## CaO2 in Cmcm, no. 63
r2SCAN+D3(BJ) results
heat of formation: -2.14 eV per atom
expt.: CaO2 (CaC2 type, I4/mmm): formation enthalpy = -157.5 kcal/mol (298 K)

## Sr2CdO2ClBr in I4mm, no. 107
r²SCAN results
heat of formation: -2.34 eV per atom

## WAu5 in Cmmm, no. 65
HSE results
heat of formation: 0.46 eV per atom

## MoWSe6 in C2/m
PET-OMAD-S (machine-learned potential) results
heat of formation: -0.21 eV per atom

## Au2CdZn3AlGaS8 in P1, no. 1
GGA-PBEsol results
heat of formation: -0.64 eV per atom

## CaCu2SiSe4 in I-42m, no. 121
HSE results
heat of formation: -0.84 eV per atom

## VAu in Cmmm, no. 65
RPA@r2SCAN results
heat of formation: 0.03 eV per atom

## InAlS2 in I4/mcm, no. 140
SCAN+rVV10 results
remark: doubtful: it includes the strain energy of another functional's geometry
heat of formation: -1.05 eV per atom

## SrZn2GaGe in Imm2
r2SCAN-L results
remark: doubtful: it includes the strain energy of another functional's geometry
heat of formation: -0.39 eV per atom

## Au2In3Sn in P-4m2
PET-OMat-S (machine-learned potential) results
heat of formation: -0.22 eV per atom

## RhCu3Al4 in P4/mmm, no. 123
GGA-PBEsol results
heat of formation: -0.42 eV per atom

## Rb2SnHg2Te4 in C2/m, no. 12
MS0 results
heat of formation: -0.57 eV per atom

## Hg4SiGe3 in Pmm2
HSE results
heat of formation: 0.22 eV per atom

## Cd2HgS2Te in Imm2, no. 44
r²SCAN results
heat of formation: -0.55 eV per atom

## BaCaCuAl in R3m, no. 160
DFT-LDA results
remark: doubtful: it includes the strain energy of another functional's geometry
heat of formation: -0.10 eV per atom

## thortveitite-type Cd2V2O7
SCAN results
remark: doubtful: it includes the strain energy of another functional's geometry
heat of formation: -2.18 eV per atom